r²SCAN+rVV10 predicts that Ni2Cu3 (space group P-3m1) has a ΔE_f of 0.33 eV per atom.
r2SCAN meta-GGA predicts that Cs2CaCdBr6 (space group Fm-3m) has a ΔE_f of -1.97 eV per atom.
SCAN predicts that BaMgO2 (space group P4/nmm) has a ΔE_f of -2.92 eV per atom.
r2SCAN meta-GGA predicts that Pb3Sn2S5 (space group R-3m) has a ΔE_f of -0.58 eV per atom.
DFT (PBEsol) predicts that Cs4TlF5 (space group I4) has a ΔE_f of -2.46 eV per atom.
DFT (PBEsol) gives IrAsO4 (space group I41md) a ΔE_f of -0.96 eV per atom.
DFT-LDA predicts that Rb3VSe4 (space group I-43m) has a ΔE_f of -1.00 eV per atom.
HSE06 hybrid DFT gives Al4PAsSb2 (space group R3m) a ΔE_f of -0.42 eV per atom.
DFT-LDA predicts that LaIrNi (space group Imma) has a ΔE_f of -0.58 eV per atom.
r²SCAN-L gives Y2RuSi2 (space group P4/mbm) a ΔE_f of -0.77 eV per atom.
rev-vdW-DF2 predicts that Sn3TaSe6Te2 (space group P2/m) (remark: doubtful: it includes the strain energy of another functional's geometry) has a ΔE_f of -0.35 eV per atom.
SCAN gives ScRhSi (space group P-62m) (remark: doubtful: it includes the strain energy of another functional's geometry) a ΔE_f of -1.17 eV per atom.
DFT (PBEsol) gives Nb3Co2In3 (space group P-62m) a ΔE_f of -0.06 eV per atom.
r²SCAN+rVV10 predicts that GeSi3 (space group Cmme) (remark: doubtful: it includes the strain energy of another functional's geometry) has a ΔE_f of 0.13 eV per atom.
DFT (PBEsol) gives Pb6S3Se2Te (space group P3m1) a ΔE_f of -0.39 eV per atom.
r²SCAN+SOC predicts that ReGe (space group P213) has a ΔE_f of 0.20 eV per atom.
r2SCAN meta-GGA predicts that ZnSc4As4S (space group R3m) has a ΔE_f of -1.06 eV per atom.
rMS-RPBEl predicts that Cu6ZnAl (space group P-6m2) has a ΔE_f of -0.15 eV per atom.
SevenNet-0 (machine-learned potential) predicts that ScNi4Ga (space group Cmmm) has a ΔE_f of -0.45 eV per atom.
DFT-LDA gives KNaSe (space group P4/nmm) a ΔE_f of -1.13 eV per atom.
PET-MAD-S 1.6 (machine-learned potential) predicts that Ir7In (space group Fm-3m) has a ΔE_f of 0.04 eV per atom.
MACE-MPA-0 (machine-learned potential) predicts that Zr2NiGe (space group P21/m) has a ΔE_f of -0.67 eV per atom.
r2SCAN meta-GGA predicts that Ba2SrPbTe4 (space group P2/m) has a ΔE_f of -1.68 eV per atom.
DFT (PBEsol) predicts that BaLaZn3In (space group P3m1) has a ΔE_f of -0.34 eV per atom.